| Compound | Space group | Case | Theory | Result | measured |
|---|---|---|---|---|---|
| Cd3SiO5 | P4/nmm | - | DFT-r2SCAN | ρ 6.35 g cm⁻³; signed distance to the hull of all other phases (positive above) 1 meV per atom; E_coh 4.34 eV/atom | - |
| CdGaON | Pca21 | - | DFT-r2SCAN | ρ 6.56 g cm⁻³; signed distance to the hull of all other phases (positive above) 51 meV per atom; E_coh 3.82 eV/atom | - |
| Ba2O | P4/nmm | - | rev-vdW-DF2 | ρ 4.02 g cm⁻³; signed distance to the hull of all other phases (positive above) 69 meV per atom; density of states at the Fermi level 0.57 per eV per atom | - |
| NaPtGaO4 | Imma | - | DFT-r2SCAN | ρ 7.10 g cm⁻³; signed distance to the hull of all other phases (positive above) -15 meV per atom; E_coh 4.47 eV/atom | - |
| Zr2TiN2 | C2/m | - | DFT-r2SCAN | ρ 6.36 g cm⁻³; signed distance to the hull of all other phases (positive above) 9 meV per atom; E_coh 6.77 eV/atom; density of states at the Fermi level 0.35 per eV per atom | - |
| In5Te | P-1 | NSP calculation | r2SCAN+rVV10 | ρ 7.03 g cm⁻³; E_coh 2.73 eV/atom; density of states at the Fermi level 0.352 per eV per atom | - |
| Dy4Se3 | R-3m | - | r2SCAN+rVV10 | ρ 8.35 g cm⁻³; signed distance to the hull of all other phases (positive above) 25 meV per atom; density of states at the Fermi level 0.39 per eV per atom | - |
| Fe4Al3Si | P4/mmm | - | DFT-r2SCAN | ρ 5.82 g cm⁻³; signed distance to the hull of all other phases (positive above) 30 meV per atom; E_coh 4.49 eV/atom; density of states at the Fermi level 0.38 per eV per atom | - |
| Mg2RuGe | Fm-3m | - | r2SCAN+rVV10 | ρ 5.79 g cm⁻³; signed distance to the hull of all other phases (positive above) 387 meV per atom; E_coh 3.50 eV/atom; density of states at the Fermi level 0.40 per eV per atom | - |
| PrCrB4 | Pbam | - | DFT-r2SCAN | ρ 6.09 g cm⁻³; signed distance to the hull of all other phases (positive above) -3 meV per atom; density of states at the Fermi level 0.06 per eV per atom | - |
| trirutile ZnSb2O6 | - | - | DFT-r2SCAN | ρ 6.60 g cm⁻³; signed distance to the hull of all other phases (positive above) -117 meV per atom; E_coh 4.23 eV/atom | density 6.64 g/cm³ (ordonezite) |
| L21 Co2FeIn | - | - | DFT-r2SCAN | ρ 9.14 g cm⁻³; signed distance to the hull of all other phases (positive above) 150 meV per atom; E_coh 4.09 eV/atom; density of states at the Fermi level 0.60 per eV per atom | - |
| Sr6BiO8 | Fm-3m | - | DFT-r2SCAN | ρ 5.33 g cm⁻³; signed distance to the hull of all other phases (positive above) 34 meV per atom; E_coh 5.01 eV/atom; density of states at the Fermi level 0.20 per eV per atom | - |
| Cd2TeS | P3m1 | - | r2SCAN+rVV10 | ρ 5.39 g cm⁻³; signed distance to the hull of all other phases (positive above) 52 meV per atom; E_coh 2.66 eV/atom | - |
| La3As2Se | Immm | - | r2SCAN+rVV10 | ρ 6.17 g cm⁻³; signed distance to the hull of all other phases (positive above) -6 meV per atom; E_coh 5.62 eV/atom; density of states at the Fermi level 0.31 per eV per atom | - |
| La3HgO | Imma | - | DFT-r2SCAN | ρ 8.13 g cm⁻³; signed distance to the hull of all other phases (positive above) -2 meV per atom; E_coh 4.51 eV/atom; density of states at the Fermi level 0.54 per eV per atom | - |
| Ba2Pt3 | P-3m1 | - | DFT-r2SCAN | ρ 8.27 g cm⁻³; signed distance to the hull of all other phases (positive above) 255 meV per atom; E_coh 4.87 eV/atom; density of states at the Fermi level 0.46 per eV per atom | - |
| WRu4Ga3 | Im-3m | - | rev-vdW-DF2 | ρ 11.84 g cm⁻³; signed distance to the hull of all other phases (positive above) 34 meV per atom; density of states at the Fermi level 0.54 per eV per atom | - |
| Mn3WO6 | R-3 | - | DFT-r2SCAN | ρ 6.31 g cm⁻³; signed distance to the hull of all other phases (positive above) 29 meV per atom; E_coh 5.59 eV/atom | - |
| Ti4NbN4 | I4/m | - | DFT-PBEsol | ρ 6.01 g cm⁻³; signed distance to the hull of all other phases (positive above) 27 meV per atom; density of states at the Fermi level 0.49 per eV per atom | - |
| Ni2Si | Pnma | - | DFT-r2SCAN | ρ 7.56 g cm⁻³; signed distance to the hull of all other phases (positive above) -44 meV per atom; E_coh 5.19 eV/atom; density of states at the Fermi level 0.47 per eV per atom | density 7.4 g/cm³ (orthorhombic, 298 K) |
| Ti4Fe2As3 | Amm2 | - | DFT-r2SCAN | ρ 6.65 g cm⁻³; signed distance to the hull of all other phases (positive above) 47 meV per atom; E_coh 4.83 eV/atom; density of states at the Fermi level 0.43 per eV per atom | - |
| NaTl2Pb | I4/mmm | - | DFT-r2SCAN | ρ 9.33 g cm⁻³; signed distance to the hull of all other phases (positive above) 12 meV per atom; E_coh 2.14 eV/atom; density of states at the Fermi level 0.42 per eV per atom | - |
| ScZn2Ge | P4/mmm | - | DFT-r2SCAN | ρ 6.31 g cm⁻³; signed distance to the hull of all other phases (positive above) 38 meV per atom; E_coh 3.14 eV/atom; density of states at the Fermi level 0.26 per eV per atom | - |
| Pd2InSn2 | P4/mbm | - | DFT-r2SCAN | ρ 9.20 g cm⁻³; signed distance to the hull of all other phases (positive above) 219 meV per atom; E_coh 3.67 eV/atom; density of states at the Fermi level 0.39 per eV per atom | - |
| BaSnSi3O9 | P-6c2 | - | DFT-r2SCAN | ρ 4.12 g cm⁻³; signed distance to the hull of all other phases (positive above) -28 meV per atom; E_coh 6.10 eV/atom | - |
| Fe3AlH | Pm-3m | - | DFT-r2SCAN | ρ 6.40 g cm⁻³; signed distance to the hull of all other phases (positive above) 30 meV per atom; E_coh 4.10 eV/atom; density of states at the Fermi level 0.45 per eV per atom | - |
| Nb3Ni | Pm-3n | - | DFT-r2SCAN | ρ 8.60 g cm⁻³; signed distance to the hull of all other phases (positive above) 59 meV per atom; E_coh 6.05 eV/atom; density of states at the Fermi level 0.95 per eV per atom | - |
| Mg2Ge3O8 | P4332 | - | r2SCAN+rVV10 | ρ 4.70 g cm⁻³; signed distance to the hull of all other phases (positive above) 53 meV per atom; E_coh 5.21 eV/atom | - |
| MgAl10O16 | R3m | - | DFT-r2SCAN | ρ 3.64 g cm⁻³; signed distance to the hull of all other phases (positive above) 30 meV per atom; E_coh 6.34 eV/atom | - |
| Hg3(AsO4)2 | R-3m | - | DFT-r2SCAN | ρ 8.82 g cm⁻³; signed distance to the hull of all other phases (positive above) 112 meV per atom; E_coh 3.13 eV/atom | - |
| YAl | Pm-3m | - | DFT-r2SCAN | ρ 4.12 g cm⁻³; E_coh 4.29 eV/atom; density of states at the Fermi level 0.315 per eV per atom | YAl (Cmcm): density 3.921 g/cm³ (X-ray density) |